Simulation summary

At the r²SCAN level, LaPd2Au2Ag in Imm2 shows a computed band gap E_g of 0.00 eV.